Computed values

| Crystal | Space group | Functional | Result | measured |
|---|---|---|---|---|
| hexagonal CdAu3 | P63/mmc | DFT (r2SCAN) | energy above the convex hull of competing phases -8 meV per atom; electronic density of states at the Fermi level N(EF) 0.25 per eV per atom | - |
| inverse perovskite AuRb3O | - | DFT (r2SCAN) | net magnetic moment μ 0.00 μ_B/atom | - |
| cubic In5Na4Ge29 | F-43m | a learned potential, on a structure that the potential relaxed and DFT didn't | mean atomic volume of the structure optimised with a machine-learned potential and not with DFT 25.15 Å^3/atom; ΔEf with both energy and relaxation from an ML potential instead of DFT 0.064 eV atom⁻¹; MLIP energy above competing phases (MLIP-relaxed structure, no DFT relaxation) 116 meV per atom | - |
| cubic Pb3Sr | Pm-3m | r²SCAN, for the best-conducting or the mean polarisation | lowest plasmon energy ħω_p (highest-conductivity or averaged polarization) 11.82 eV | - |
| orthorhombic PbGaO4B | Pnma | DFT (r2SCAN) | conduction-band density of states effective mass 2.56 m₀; minimum directional electron effective mass 0.47 m₀; largest principal value of the conduction-band effective mass tensor 2.05 m₀; energy of the next band above the CBM at the same k-point, relative to the CBM 0.68 eV; hole DOS mass 3.65 m₀; hole effective mass in the lightest direction 1.08 m₀ | - |
| chalcopyrite SnMgP2 | - | r²SCAN+rVV10 | density ρ 3.43 g cm⁻³; energy above the convex hull of competing phases -4 meV per atom; cohesive energy 3.50 eV atom⁻¹ | - |
| MgIn2SiP4 | I-42m | a fit to the RPA's screening (on r²SCAN's bands) | screening parameter 1.20 Å⁻¹ | - |
| Na3BO3 | Cmcm | DFT (r2SCAN) | density ρ 2.56 g cm⁻³; cohesive energy 4.70 eV atom⁻¹ | - |
| L12 NbRu3 | Pm-3m | DFT (r2SCAN) | E_form -0.15 eV atom⁻¹ | - |
| orthorhombic Si4OCl4 | Amm2 | r²SCAN+D4 | atomic volume 26.0 Å^3/atom | - |
| KReO4 | I41/a | DFT (r2SCAN) | density ρ 4.73 g cm⁻³; energy above the convex hull of competing phases -211 meV per atom; cohesive energy 5.35 eV atom⁻¹ | density 4.68 g/cm³ (tetragonal) |
| cubic CoBaNaH6 | F-43m | DFT (r2SCAN) | calculated smallest valence-to-conduction band separation at the same k-point 2.49 eV | - |